First-principles data

Compound & Space group & System & Functional & Remark & Result \\
\hline
monoclinic Mg$_{2}$BN$_{2}$Br & C2/c, monoclinic & T = 600 K & r2SCAN & - & κ$_{L}$,a 2.5 W m⁻¹ K⁻¹; phonon thermal conductivity along b 2.3 W m⁻¹ K⁻¹; c-axis phonon thermal conductivity k$_{ph}$ 2.1 W m⁻¹ K⁻¹ \\
trigonal magnesium palladium fluoride MgPdF$_{6}$ & P$\bar{3}$1c, trigonal & - & r2SCAN & without LO-TO splitting & highest phonon wavenumber at q = 0 (without LO–TO splitting) 665 cm^-1 \\
orthorhombic calcium bismuth arsenide Ca$_{3}$BiAs & Pmmn, orthorhombic & - & r2SCAN+rVV10 and r2SCAN & - & wavenumber of the most intense Raman band 240 cm^-1; integrated intensity of the strongest Raman line as a percentage of the total 35; absolute Raman efficiency of the dominant peak 2400 ×10⁻⁹ per cm per sr; Raman efficiency (total) 6800 ×10⁻⁹ per cm per sr; directionally averaged high-frequency permittivity 9.16 \\
monoclinic Ga$_{2}$Si$_{2}$O$_{7}$ & P2$_{1}$/c, monoclinic & holes & r2SCAN+SOC & The holes are so heavy that they may hop rather than move in bands, which the calculation assumes & Seebeck coefficient at 600 K and a carrier concentration of 1e+18 cm⁻³ 854 uV/K; Seebeck coefficient at 600 K and a carrier concentration of 1e+19 cm⁻³ 655 uV/K; Seebeck coefficient at 600 K and a carrier concentration of 1e+20 cm⁻³ 457 uV/K; Seebeck coefficient at 600 K and a carrier concentration of 1e+21 cm⁻³ 257 uV/K \\